At the optB86b-vdW on r²SCAN geometries level, vacancy-assisted Mg migration in Al3Ru2 (space group I4/mmm) (on Ru's site, paired with a vacancy of Ru, rich limits set by the pure elements or spontaneous vacancies, ignoring other compounds) (remark: the same calculation in r2SCAN missed its lab check; an upper bound; diffusion in real samples may be far faster) shows a Q with thermal equilibrium vacancies (Ru-rich limit) of 5.09 eV and a Q with thermal equilibrium vacancies (Al-rich limit) of 3.42 eV.
According to PBEsol on r²SCAN geometries, vacancy-assisted Sb migration in dititanium nitride (space group P42/mnm) (on Ti's site, paired with a vacancy of Ti, rich limits set by the pure elements or spontaneous vacancies, ignoring other compounds) (remark: the same calculation in r2SCAN missed its lab check; may not be converged with the cell's size; diffusion in real samples may be far faster) has a Q with thermal equilibrium vacancies (Ti-rich limit) of 4.48 eV and a Q with thermal equilibrium vacancies (N-rich limit) of 2.27 eV.
At the optB86b-vdW on r²SCAN geometries level, diffusion of Ti-site Cr via Ti vacancies in Ti2CN (space group I41/amd) (an ordered alloy) (remark: the same calculation in r2SCAN missed its lab check; diffusion in real samples may be far faster) shows an activation energy for diffusion including the vacancy formation energy relative to bulk titanium of 9.76 eV.
At the optB86b-vdW on r²SCAN geometries level, vacancy-assisted K migration in zirconium monocarbide (space group Fm-3m) (on Zr's site, paired with a vacancy of Zr, rich limits set by the pure elements or spontaneous vacancies, ignoring other compounds) (remark: the same calculation in r2SCAN missed its lab check; a lower path may be missing; diffusion in real samples may be far faster) shows a Q with thermal equilibrium vacancies (Zr-rich limit) of 8.04 eV and a Q with thermal equilibrium vacancies (C-rich limit) of 6.85 eV.